Calculated properties

With ωB97M-V//ωB97X-D3(BJ), we obtain for gaseous Ir(CO)(NH3) (name: ammine(carbonyl)iridium) an energy of the relaxed cation relative to the cation at the neutral geometry of -0.13 eV and an anion relaxation energy (E_relaxed − E_neutral geometry) of -0.09 eV.
With r2SCAN+rVV10//rev-vdW-DF2, we obtain for loss of one Br atom from adsorbed AlHBr to the surface, forming AlH* and Br*, on Al-terminated Al₃Ti(110) (remark: this method puts whole depositions too far uphill) an energy of reaction with all species adsorbed separately of 0.29 eV.
Calculations on the gas-phase dissociation GaCl2(OMe)⁻ → GaCl(OMe) + Cl⁻ with ωB97M-V//ωB97X-D3(BJ) (remark: not checked against measurements) yield a fragmentation energy at 0 K of 2.14 eV.
With r2SCAN+rVV10, we obtain for a freestanding (010)-oriented ZrO₂ thin film 6 cation layers thick, cut from the ferroelectric orthorhombic Pca2_1 phase (polar axis c, with 1 × (O added as a peroxide) on each face per 27 Å² cell) (remark: not checked against measurements) a polar displacement in the middle of the film as a fraction of the bulk value, along the bulk displacement direction of 87 %, a magnitude of the in-plane cation off-centering relative to the anions at the slab center of 0.258 Å and a mid-film cation–anion polar displacement (out-of-plane magnitude) of 0.000 Å.
With rev-vdW-DF2 on r2SCAN+rVV10 geometries, we obtain for one Ne atom in amorphous Si4O5N2 (remark: not checked against measurements; a learned potential made the glass; in some cells the top is approximate, as no saddle converged, or the barrier is only a lower bound for its path) a median percolation barrier for permeation through 5 glass cells, each measured from the free gas of 0.80 eV and a 5-cell median of the bottleneck energy on the easiest diffusion path through the glass, relative to the most stable site of 0.90 eV.
With rev-vdW-DF2, we obtain for the band of the O-H stretch of hydrogen-bonded OH bonded to Si (2 modes per cell) at the reacting site before the step Hf-O-H* + ZrCl4 → Hf-O-ZrCl3* + HCl (earlier: HfCl4 binds at O-H and loses Cl as HCl, then H2O replaces the grafted group's Cl with OH, releasing HCl (three times)) on alpha-cristobalite SiO₂ (101) surface carrying 4.9 × 10¹⁴ single silanols/cm² (1.6 nm² cell) a d_avg of the bonds involved in the stretching mode of 0.995 Å.
With ωB97X-D3(BJ), we obtain for gaseous SnF2(OH)⁺ (singlet, cation of: difluoro(hydroxo)tin) a zero-point vibrational energy of 0.477 eV, a lowest normal-mode frequency (harmonic) of 135 1/cm and a largest harmonic wavenumber of 3758 1/cm.
With r2SCAN meta-GGA, we obtain for an ordered alloy formed by replacing 1 out of every 4 Al atoms with Ga in AlN in P6₃mc, No. 186 (wurtzite structure, neutral Al3GaN4 cell of symmetry P3m1, Ga fills whole (0001) planes, in tension along [0001], other stresses relaxed) a σ_true at 1% tensile strain of 3.61 GPa, a σ_true at 2.5% tensile strain of 9.10 GPa, a σ_true at 5% tensile strain of 18.2 GPa, a σ_true at 7.5% tensile strain of 26.5 GPa, a σ_true at 10% tensile strain of 33.5 GPa and a σ_true at 12.5% tensile strain of 38.6 GPa.